Calculated properties

| Compound | System | Functional | Remark | Result |
|---|---|---|---|---|
| vacancy-compensated Fe-doped ZrO<sub>2</sub> (monoclinic, P21/c) with 12.5% Fe on cation sites and 3.12% vacancies on O sites | zero pressure, one Zr<sub>28</sub>Fe<sub>4</sub>O<sub>62</sub> SQS | HSE06 | - | ε<sub>r</sub>^S (static, mean) 20.4; smallest principal component of the clamped static dielectric tensor 17.4; intermediate principal low-frequency dielectric constant at constant strain, ionic plus electronic 21.2; highest principal component of the static clamped-strain permittivity 22.5 |
| rutile-structured TiO<sub>2</sub> with 2 aluminum substituted for titanium and 2 interstitially incorporated lithium per 8 formula units | lowest-energy configuration found, relaxed to zero stress, space group C2, ideal rutile axes with a ≤ b, single domain at 0 K and constant strain | LDA | the same calculation in r2SCAN+rVV10 missed its lab check; undoped rutile TiO2 comes out much too soft | average static permittivity ⟨ε<sub>s</sub>⟩ 41.9; static dielectric constant ε<sub>0</sub> in the a direction 31.8; total (electronic + ionic) dielectric constant along b 32.9; c-axis static κ 61.1 |
| Hf<sub>0.5</sub>Zr<sub>0.5</sub>O<sub>2</sub> (monoclinic, P21/c) | -1% biaxial strain relative to the polar phase's (001) plane, lowest-energy orientation for this phase, one Hf<sub>16</sub>Zr<sub>16</sub>O<sub>64</sub> SQS cell | r²SCAN | not checked against measurements | ε<sub>r</sub>^S (static, mean) 18.4; ε<sub>⊥</sub> at constant strain (long axis ∥ film normal, twofold axis in the film plane) 15.5; ⟨ε<sub>∞</sub>⟩ 4.73; smallest principal component of the clamped static dielectric tensor 15.2; intermediate principal low-frequency dielectric constant at constant strain, ionic plus electronic 19.6; highest principal component of the static clamped-strain permittivity 20.3 |
| HfO<sub>2</sub> (Pca2₁) | (111) thin film under +2% biaxial strain | r2SCAN+rVV10 | not checked against measurements | ε<sub>r</sub>^S (static, mean) 23.1; static dielectric constant normal to the film at fixed strain 21.5; ⟨ε<sub>∞</sub>⟩ 4.72; ε<sub>aa</sub>(0) at fixed strain, a being the long axis 19.9; ε<sub>b</sub> at fixed strain (static) 25.4; static dielectric tensor component ε<sub>33</sub> at fixed strain, with 3 along the polar axis c 24.1 |
| anatase TiO<sub>2</sub> co-doped with 1 Be on Ti and 2 F on O sites per 16 formula units | most stable ordering identified (P1), optimized at zero stress, undistorted anatase axes labeled so that a ≤ b, single-domain state at 0 K and fixed strain | r2SCAN+rVV10 with PBEsol's Born charges and ε∞ | this method missed its lab check; the cell is polar, so this may be a frozen ferroelectric's response | average static permittivity ⟨ε<sub>s</sub>⟩ 43.2; static dielectric constant ε<sub>0</sub> in the a direction 49.6; total (electronic + ionic) dielectric constant along b 55.4; c-axis static κ 24.5 |
| SrTiO<sub>3</sub> in its perovskite form | (111) film clamped to the lattice of BaSnO3, space group Cc, pseudocubic axes a ≤ b ≤ c, single domain at 0 K and fixed strain | GGA-PBEsol | the same calculation in r2SCAN+rVV10 missed its lab check; the cell is polar, so this may be a frozen ferroelectric's response; omits the quantum motion that keeps real SrTiO3 non-polar | average static permittivity ⟨ε<sub>s</sub>⟩ 42.3; static dielectric constant perpendicular to the film 32.9; static dielectric constant ε<sub>0</sub> in the a direction 34.0; total (electronic + ionic) dielectric constant along b 46.3; c-axis static κ 46.5 |
| Te-substituted Pca2₁ Hf<sub>0.5</sub>Zr<sub>0.5</sub>O<sub>2</sub>, 6.25% of cation sites | zero pressure, one Hf<sub>15</sub>Zr<sub>15</sub>Te<sub>2</sub>O<sub>64</sub> SQS | r2SCAN+rVV10 | - | ε<sub>r</sub>^S (static, mean) 23.9; ε<sub>aa</sub>(0) at fixed strain, a being the long axis 22.0; ε<sub>b</sub> at fixed strain (static) 25.8; static dielectric tensor component ε<sub>33</sub> at fixed strain, with 3 along the polar axis c 24.0 |
| monoclinic Hf<sub>0.5</sub>Zr<sub>0.5</sub>O<sub>2</sub>, space group P21/c, with Y on 3.12% and Ta on 3.12% of cation sites | zero pressure, one Hf<sub>15</sub>Zr<sub>15</sub>YTaO<sub>64</sub> SQS | r2SCAN+rVV10 | - | ε<sub>r</sub>^S (static, mean) 18.7; smallest principal component of the clamped static dielectric tensor 15.3; intermediate principal low-frequency dielectric constant at constant strain, ionic plus electronic 19.6; highest principal component of the static clamped-strain permittivity 21.3 |
| ZrO<sub>2</sub>:Ba (Pca2₁, 3.12% cation-site substitution, 1.56% of O sites vacant for charge balance) | (001) film, -2% biaxial strain, one Zr<sub>31</sub>BaO<sub>63</sub> SQS | LDA | not checked against measurements | ε<sub>r</sub>^S (static, mean) 23.6; static dielectric constant normal to the film at fixed strain 26.6; ⟨ε<sub>∞</sub>⟩ 5.48; ε<sub>aa</sub>(0) at fixed strain, a being the long axis 20.2; ε<sub>b</sub> at fixed strain (static) 24.0; static dielectric tensor component ε<sub>33</sub> at fixed strain, with 3 along the polar axis c 26.6 |
| perovskite SrTiO3 with 4 Ca for Sr in 8 formula units | one quasi-random cell, (001) film at +2% biaxial strain, space group Pm, pseudocubic axes a ≤ b, single domain at 0 K and fixed strain | LDA | the same calculation in r2SCAN+rVV10 missed its lab check; the perovskite cell's tilts and polarity may come from its cation order; for one orientation of the dopants; the cell is polar, so this may be a frozen ferroelectric's response; omits the quantum motion that keeps real SrTiO3 non-polar | average static permittivity ⟨ε<sub>s</sub>⟩ 63.3; static dielectric constant perpendicular to the film 60.7; static dielectric constant ε<sub>0</sub> in the a direction 34.4; total (electronic + ionic) dielectric constant along b 94.9; c-axis static κ 60.7 |
| monoclinic (P21/c) ZrO2 with Al on 6.25% of the cation sites and compensating vacancies on 1.56% of the O sites | clamped to the polar phase's (001) plane at -3% biaxial strain, in its own lowest orientation, one quasi-random Zr30Al2O63 cell | r²SCAN | not checked against measurements | ε<sub>r</sub>^S (static, mean) 19.1; ε<sub>⊥</sub> at constant strain (long axis ∥ film normal, twofold axis in the film plane) 16.2; ⟨ε<sub>∞</sub>⟩ 4.77; smallest principal component of the clamped static dielectric tensor 15.7; intermediate principal low-frequency dielectric constant at constant strain, ionic plus electronic 20.0; highest principal component of the static clamped-strain permittivity 21.5 |
| manganese-doped tetragonal ZrO<sub>2</sub> (space group P42/nmc) with Mn on 3.12% of its cation sites and compensating vacancies on 1.56% of its O sites | zero pressure, one Zr<sub>31</sub>MnO<sub>63</sub> SQS | r2SCAN+rVV10 | this method missed its lab check | ε<sub>r</sub>^S (static, mean) 47.0; smallest principal component of the clamped static dielectric tensor 19.3; intermediate principal low-frequency dielectric constant at constant strain, ionic plus electronic 60.7; highest principal component of the static clamped-strain permittivity 61.1 |
| bismuth-doped tetragonal ZrO<sub>2</sub> (space group P42/nmc) with Bi on 18.8% of its cation sites and compensating vacancies on 4.69% of its O sites | zero pressure, one Zr<sub>26</sub>Bi<sub>6</sub>O<sub>61</sub> SQS | r2SCAN+rVV10 | this method missed its lab check; the cell is held, and may deform if free | ε<sub>r</sub>^S (static, mean) 41.9; smallest principal component of the clamped static dielectric tensor 32.2; intermediate principal low-frequency dielectric constant at constant strain, ionic plus electronic 39.0; highest principal component of the static clamped-strain permittivity 54.6 |
| O-deficient, N-doped tetragonal Hf<sub>0.5</sub>Zr<sub>0.5</sub>O<sub>2</sub> (P42/nmc) with 3.12% N on anion sites and 1.56% compensating vacancies on O sites | zero pressure, one Hf<sub>16</sub>Zr<sub>16</sub>O<sub>61</sub>N<sub>2</sub> SQS | LDA | the same calculation in r2SCAN+rVV10 missed its lab check | ε<sub>r</sub>^S (static, mean) 41.3; smallest principal component of the clamped static dielectric tensor 20.9; intermediate principal low-frequency dielectric constant at constant strain, ionic plus electronic 51.0; highest principal component of the static clamped-strain permittivity 52.0 |
| vacancy-compensated Sr-doped HfO<sub>2</sub> (monoclinic, P21/c) with 3.12% Sr on cation sites and 1.56% vacancies on O sites | +2% biaxial strain relative to the polar phase's (001) plane, lowest-energy orientation for this phase, one Hf<sub>31</sub>SrO<sub>63</sub> SQS cell | r2SCAN+rVV10 | not checked against measurements | ε<sub>r</sub>^S (static, mean) 17.4; clamped static ε<sub>⊥</sub> with the long axis and the twofold axis in-plane 19.6; ⟨ε<sub>∞</sub>⟩ 4.51; smallest principal component of the clamped static dielectric tensor 14.7; intermediate principal low-frequency dielectric constant at constant strain, ionic plus electronic 17.8; highest principal component of the static clamped-strain permittivity 19.6 |
| tetragonal P42/nmc HfO<sub>2</sub> co-doped with Sc on 12.5% of cation sites and F on 6.25% of anion sites | zero pressure, one Hf<sub>28</sub>Sc<sub>4</sub>O<sub>60</sub>F<sub>4</sub> SQS | r2SCAN+rVV10 | this method missed its lab check; the tetragonal cell is distorted, and is tetragonal only on average | ε<sub>r</sub>^S (static, mean) 25.7; smallest principal component of the clamped static dielectric tensor 18.8; intermediate principal low-frequency dielectric constant at constant strain, ionic plus electronic 27.5; highest principal component of the static clamped-strain permittivity 30.9 |